DFT results

Within r2SCAN+U, Y2CoRuO6 (P21/c) is found to have an effective mass of electrons along the ab-plane normal of 3.4 m_e, an effective electron mass in the b direction of 4.0 m_e and a me*[100] of 8.2 m_e.

Within r2SCAN+rVV10, triclinic Br1 S3 Tl1 (P-1) is found to have an effective mass of electrons at an angle of 2° to the crystallographic a axis of 1.2 m_e, an effective mass of electrons at an angle of 17° to the crystallographic c axis of 4.8 m_e and a conduction-band effective mass 15° off the ac-plane normal of 7.5 m_e.

Cs2CdI3Cl (Immm) was studied in r2SCAN+rVV10, where its effective electron mass in the b direction equals 0.36 m_e, its me*[100] equals 0.46 m_e and its me* along c equals 0.82 m_e.

monoclinic C12H20N2O2S (P21) was studied in r2SCAN+rVV10, where its me*[100] equals 1.3 m_e and its effective electron mass in the b direction equals 24 m_e.